DFT results

Formula	System	Theory	Remark	Result
the reaction C6H6* → cyclo[CCHCHCHCHCH]* + H* on Si-terminated Mo3Si(110) precovered with 17.7 Si per nm²	1.35 nm² cell	rev-vdW-DF2	not checked against measurements; the surface itself rearranges; the layer rearranges into a lower form than its reference; the search may have missed a lower arrangement of the layer	energy change of the surface reaction, each species adsorbed on its own -0.09 eV
Ta(110) with 3.3 F/nm² on the terrace	etch step *TaF + *F → TaF2(g) (the Ta is an adatom, and takes F from the terrace), simulation cell with a 1.23 nm² cross-section parallel to the surface	RPBE//r2SCAN+rVV10	not checked against measurements; its electronic state is in doubt; the open-shell product is less sure	reaction energy including product desorption 3.64 eV
CH3CHNCH3* → CH3CNCH3* + H*, Al/Cu-terminated θ-CuAl2(101)	-	optB88-vdW//rev-vdW-DF2	not checked against measurements	energy change of the surface reaction, each species adsorbed on its own 0.19 eV
the reaction Rh(acac)2* + O* → Rh(CH3C(O)CHC(CH2)O)(acac)* + OH* on Rh(100)	acac: acetylacetonate	optB88-vdW//rev-vdW-DF2	this method puts whole depositions too far uphill	energy change of the surface reaction, each species adsorbed on its own -0.42 eV
cyclo[CCCHCH(O)CHCH]* + O* → cyclo[CCCHCCH(O)CH]* + OH* on Ir(100)	-	RPBE//rev-vdW-DF2	not checked against measurements	energy change of the surface reaction, each species adsorbed on its own 0.97 eV
OH-covered a-Ta2O5 with 4.7 OH nm⁻²	reaction O-H* + O-Zr(C5H5)(NMe2)2* → (O)2Zr(C5H5)(NMe2)* + HNMe2 (later ligand exchange; following O-H* + ZrCp(NMe2)3 → O-Zr(C5H5)(NMe2)2* + HNMe2; the grafted Zr is bonded to one O of the surface; one surface proton has also moved), cell cross-section 1.27 nm² parallel to the surface	RPBE//r2SCAN+rVV10	not checked against measurements; one patch of a glass that a learned potential made; the starting surface has a lower form	ΔE_rxn (separated products) -0.21 eV; overall reaction energy to separated products, best site found -0.63 eV; ΔE(ads. products), pre-desorption reaction energy 0.13 eV; product desorption energy -0.34 eV
bare Pt(111)	reaction Pt(MeCp)Me3 → Pt(MeCp)Me2* + Me* (dissociative adsorption), 1.07 nm² cell	rev-vdW-DF2//r2SCAN+rVV10	not checked against measurements; its electronic state is in doubt	energy change on going from the separated reactants to the product -2.05 eV
borophosphosilicate glass (BPSG) with 3 B and 2 P atoms per 14 Si atoms (Si28B6P4O75 cell)	reaction Si-O + HBr → Si-Br + H-O of one molecule with one Si-O bond, mean from a sample of 3 typical bonds	PBE0-D3(BJ) on r2SCAN+rVV10 geometries	the same calculation in r2SCAN+rVV10 missed its lab check on reaction energies; the glass is a bond-switching model; at some sites the attacked bond doesn't fully break	reaction energy relative to the gas-phase molecule and the pristine glass (negative = exothermic) 1.10 eV